{"compound": "Cd4Hg3ZnS8", "space_group": "Pm", "system": "In substituting for Hg (site 3 of 3), 8.33% In", "method": "r²SCAN", "lattice constant a [Å]": 10.11, "lattice constant b [Å]": 4.123, "lattice constant c [Å]": 10.14, "mean distance from the doped site to its 4 nearest neighbours [Å]": 2.494, "change in volume per atom [%]": 0.497}
{"compound": "sulvanite-type copper vanadium telluride", "system": "copper-site nickel (Ni(Cu)), 1/12 substitution", "method": "r²SCAN", "lattice constant a [Å]": 5.893, "mean distance from the doped site to its 4 nearest neighbours [Å]": 2.494, "change in volume per atom [%]": -0.650}